Computed values

When Ge4TeSe3 (space group R3m, rhombohedral) is calculated with r²SCAN+rVV10, the calculated bandgap energy is 0.22 eV.

As measured, CoO (Fm-3m) has a formation enthalpy of -237.9 kJ/mol. We ran r²SCAN+U on wurtzite cobaltous oxide and found that its E_f is -1.23 eV atom⁻¹.

We ran DFT-r2SCAN on the (011) surface of Pd6Nd3Sb5 (space group Pmmn, orthorhombic) and found that its work function is 4.23 eV.

We ran spin-polarised G0W0 from r²SCAN (with r²SCAN+U's spin-orbit coupling added) on Sr2CuTeO6 (space group I4/m) (start: r²SCAN) and found that its r2SCAN+G0W0 band gap with SOC is 2.46 eV, its conduction band edge spin splitting (r2SCAN+G0W0 with SOC) is 0.00 eV and its position of the lowest empty d state relative to the CBM from r²SCAN-based G₀W₀ with spin-orbit coupling is 0.00 eV.